First-principles data

Compound	Case	Functional	Result
an intermediate of the gas-phase ligand exchange BBr3 + BH3 → BHBr2 + BH2Br	singlet, with both the old and the new bonds	ωB97X-D3(BJ)	B-Br bond distance (bond that forms during the reaction) 2.07 Å; Mayer bond order for the boron–bromine bond established in the course of the reaction 0.80
TS of the protolysis BBr₃(g) + HCOOH(g) → BBr₂OCHO(g) + HBr(g)	singlet path	ωB97X-D3(BJ)	B···Br separation in the bond undergoing cleavage 2.47 Å; Mayer bond order for the B-Br bond being cleaved 0.50; H···O separation in the bond undergoing cleavage 1.44 Å; Mayer bond order for the H-O bond being cleaved 0.23; length of the developing boron–oxygen bond 1.43 Å; MBO of the forming B–O bond 1.10
gaseous BBr	name: boron monobromide	ωB97X-D3(BJ)	B–Br distance 1.888 Å
gas-phase ligand exchange between BBr₃ and AlCl₃ to form BBr₂Cl and AlBrCl₂	-	ωB97X-D3(BJ)	B–Br interatomic distance for the bond that reacts in the first reactant 1.89 Å; Mayer bond order of the reacting B-Br bond in the first reactant 1.38; Hirshfeld stockholder charge of the first reactant's boron atom 0.09 e; R_Al–Cl (reacting bond in reactant 2) 2.07 Å; Al–Cl Mayer bond order in the second reactant (reacting bond) 1.27; Hirshfeld charge of the aluminum atom in the second reactant 0.54 e
gaseous BBr3	name: boron tribromide	ωB97X-D3(BJ)	B–Br distance (center to ligand) 1.892 Å; Br-B-Br bond angle 120 °
gaseous [BBr3]2	-	PBE0-D3(BJ)	B-Br bond length (central atom to ligand) 1.892 Å; IAO atomic charge at the B center -0.06 e; net atomic charge of the central boron atom by Bader partitioning 1.67 e; separation of the two central atoms 4.063 Å
gaseous BBrI2⁺	doublet, rearranged, cation of: bromodiiodoborane	ωB97X-D3(BJ)	B–Br distance 1.823 Å; minimum B-I distance 2.114 Å
post-reaction complex of the ligand exchange BBr₃ + Zn(C₂H₅)₂ → BBr₂CH₂CH₃ + Zn(C₂H₅)Br in the gas phase	singlet	ωB97X-D3(BJ)	d(B–Br) for the bond broken by the reaction 2.07 Å; MBO of the B–Br bond that breaks in the reaction 0.88; d(Zn–C) for the bond broken by the reaction 4.23 Å; MBO of the Zn–C bond that breaks in the reaction 0.00; B-C bond distance (bond that forms during the reaction) 1.57 Å; Mayer bond order for the boron–carbon bond established in the course of the reaction 1.16
prereaction complex for the ligand exchange MoO₂Br₂(g) + BH₃(g) → MoH(O)₂Br(g) + BH₂Br(g)	singlet	ωB97X-D3(BJ)	B-Br bond distance (bond that forms during the reaction) 3.75 Å; Mayer bond order for the boron–bromine bond established in the course of the reaction 0.00